Simulation summary

- Sn₃S₄Se₂, 2D slab, biaxially strained in plane by +3%: r²SCAN VBM depth below vacuum 6.75 eV
- ordered MoS₁.₅Te₀.₅, 2D slab: GAM (remark: doubtful) VBM depth below vacuum 5.98 eV
- Ge₂Bi₂S₅, 2D slab: revTPSS VBM depth below vacuum 5.88 eV
- ordered Sb₂S₁.₅Se₁.₅, 2D slab, biaxially strained in plane by +1%: PBEsol (remark: doubtful) VBM depth below vacuum 5.53 eV
- SnInSbTe4, sheet: PBEsol (remark: doubtful) VBM depth below vacuum 5.12 eV
- nickel dichloride, 2D slab: PBEsol VBM depth below vacuum 6.33 eV
- Ge₂Bi₂Te₅, 2D slab: PBEsol VBM depth below vacuum 5.02 eV
- As2Se3, sheet, -1.2% biaxial strain in its plane: HSE06@PBE VBM depth below vacuum 5.25 eV
- Sn4Se3Te, sheet, +1.5% biaxial strain in its plane: HSE12s VBM depth below vacuum 4.84 eV
- GeSbGaTe₄, 2D slab: PBEsol (remark: doubtful) VBM depth below vacuum 4.70 eV
- WSSe, 2D slab: PBEsol (remark: doubtful) VBM depth below vacuum 5.79 eV
- GaB₃N₂P₂, 2D slab, in-plane uniaxial ε = -2%, ⊥ shortest lattice translation: LDA (remark: doubtful: the cell may not be fully relaxed) VBM depth below vacuum 5.47 eV